Simulation summary

Crystal, Space group, System, Functional, Remark, Result
Ru2Al3, I4/mmm, "Co on Ru's site, rich limits set by the pure elements or spontaneous vacancies, ignoring other compounds", RPBE on r2SCAN geometries, not checked against measurements, "defect formation energy of dissolved Co, Ru-rich chemical potentials, bulk Co reference 0.51 eV; defect formation energy of dissolved Co, Al-rich chemical potentials, bulk Co reference -1.17 eV"
amorphous In-Ga oxide (In:Ga = 3:1), -, "O atom (bonded to 3 In; 3.79 Å from the defect) at an O vacancy (charge 0; the missing O was bonded to 4 In; nearest metals In at 1.8 Å, In at 2.0 Å, In at 2.4 Å, In at 2.6 Å and In at 3.3 Å)", DFT (r2SCAN), such values missed their lab check; a learned potential made the glass; it may ionize in a larger cell, electric quadrupole coupling constant C_Q of the O-17 nucleus 4.53 MHz; electric field gradient asymmetry parameter 0.54
gas-phase proton-transfer reaction Al(CH₃)₃ + HBr → Al(CH₃)₂Br + CH₄, -, -, ωB97M-V//ωB97X-D3(BJ), -, Eckart tunneling correction factor for the highest transition state at 100 °C 1.1; Eckart tunneling correction factor for the highest transition state at 200 °C 1; Eckart tunneling correction factor for the highest transition state at 300 °C 1; Eckart tunneling correction factor for the highest transition state at 400 °C 1
α-cristobalite SiO₂(101) surface with 4.9 single silanol groups per nm², -, "band of the O-H stretch of weakly hydrogen-bonded OH bonded to Si (one mode per cell) at the reacting site after the step O-HfCl3* + H2Se → O-HfCl2(SeH)* + HCl (earlier: HfCl4 binds at O-H and loses Cl as HCl), cell area 1.6 nm²", r2SCAN+rVV10, such values missed their lab check in r2SCAN+rVV10; the product may have lower forms; rough for a hydrogen-bonded group, fundamental frequency in the Morse oscillator model 3147 cm-1
the reaction H2O* → OH* + H* on Ru(10-15) precovered with 1.8 PhEt per nm², -, "1.69 nm² cell, PhEt: ethylbenzene", optB88-vdW//rev-vdW-DF2, the same calculation in rev-vdW-DF2 missed its lab check on clean surfaces' barriers; the clean surface's cell may differ in width, "coverage-induced shift of the transition-state energy from its clean-surface value, both relative to the gas phase 0.33 eV"
amorphous In-Ga-Zn oxide (In:Ga:Zn = 2:3:1), -, "O atom (neighbours Ga at 1.82 Å (which has 4 O), Ga at 1.86 Å (4 O), Zn at 1.91 Å (3 O); 3.62 Å from the defect) at an O vacancy (charge 0; the missing O was bonded to 2 Ga and 1 Zn; nearest metals Ga at 0.9 Å, Ga at 2.0 Å, Zn at 2.2 Å, Zn at 2.9 Å and Ga at 3.2 Å), 1 eV broadening, energy scale calibrated to ZnO's measured peak", LAK with a full core hole on r2SCAN geometries, not checked against measurements; a learned potential made the glass; includes a lasting rearrangement of the glass, X-ray absorption cross-section σ at O K-edge peak 1 of 2 1.22 Mb; absolute height of the 2nd of 2 peaks in the oxygen K-edge absorption spectrum 0.40 Mb
Rh_Co defect 2.1 Å beneath the Al/Co-terminated (110) surface of CoAl, -, -, rev-vdW-DF2, -, Rh height above the topmost atoms of the clean surface -2.12 Å; off-site displacement of Rh 0.03 Å; distance from the rhodium atom to its nearest aluminum neighbor 2.49 Å; distance from the rhodium atom to its nearest cobalt neighbor 2.80 Å; net Bader charge of Rh -2.25 e; maximum host-atom displacement 0.09 Å
Ag at the Cu(111)/α-Al₂O₃(0001) coincidence interface with O-terminated α-Al₂O₃, -, "substituting for Cu 2.7 Å from the interface plane, one solute atom per 0.72 nm², matched at 13:4 surface cells, rotated by 13.9°, Al₂O₃ strained by -4.2% and -4.2%", DFT (r2SCAN), "not checked against measurements; an idealized interface, with no sites tried inside the Al2O3; the host has moments that may be an artifact", E_seg relative to a substitutional site in bulk Cu (negative if bound) -0.10 eV
"adsorbed CH₃CH₂C → adsorbed CH₃CHC + adsorbed H on η2-CuAl(001) with Al/Cu termination, lattice axes labelled so that b < c < a", -, -, rev-vdW-DF2, -, "transition-state C–H bond length for the bond being broken 1.78 Å; magnitude of the imaginary vibrational wavenumber at the saddle point, slab kept rigid 694 cm-1; total net Bader charge of the adsorbed species in the TS geometry -1.88 e; ZPE correction to Ea,fwd -0.16 eV"
Ga–N bond cleavage in GaCl₂(H₂O)-NH₂ (a cluster model of GaN) by HCl in aqueous solution, -, "pathway with the new ligand coordinating to the metal first, 3 additional explicit waters, preformed etchant complex at 1 mol/L", ωB97M-V/SMD//B3LYP-D4, this method missed its lab check; includes the metal's uptake of water; the metal may hold too few waters, electronic energy change from the separated reactants to the first transition state (forming the Ga-Cl bond) -58.4 kJ mol⁻¹; electronic energy of TS2 (Ga-N bond cleavage and H transfer) relative to the separated reactants -16.5 kJ mol⁻¹
HfO2, Pca21, "Ti on Hf's site next to a vacancy of O, charge -2, spin 1, on the O site with 4 Hf at a mean 2.18 Å, about C1 symmetry, nucleus: O with 2 Hf at 2.04 Å and 1 Ti at 2.19 Å, 2.19 Å from the atom with the most spin", hybrid DFT (HSE06), the electron may be partly the host's own, ¹⁷O A_iso 2.63 MHz; electron–nuclear dipolar coupling constant T for ¹⁷O (A∥ = A_iso + 2T) 0.35 MHz; ∫(ρ↑ − ρ↓) dV over the atom's Voronoi cell 0.028 electrons; s contribution to the site's PAW-sphere spin magnetisation -0.001 electrons; PAW-sphere p spin population of the atom -0.002 electrons
glassy In₂O₃, -, "In atom (bonded to 6 O; 2.62 Å from the defect) at an O vacancy with one H 2.1 Å away (charge -1; as H on metal; the missing O was bonded to 3 In; the metals nearest to the vacant site are In at 1.6 Å, In at 1.8 Å, In at 2.1 Å, In at 3.6 Å and In at 3.8 Å)", HSE06 on r2SCAN geometries, "such values missed their lab check, which had only other elements; a learned potential made the glass; it may ionize in a larger cell; metals trap two of the electrons, and in HSE06 such forms are almost never as stable as charge +1", C_Q (e²qQ/h) of ¹¹⁵In -286 MHz